{"compound": "GaCuV4", "space_group": "Cmmm", "method": "r2SCAN", "formation energy from the elements [eV per atom]": 0.0}
{"compound": "Sn2CoI6", "space_group": "C2/m", "method": "rVV10", "net spin moment [μB per atom]": 0.3}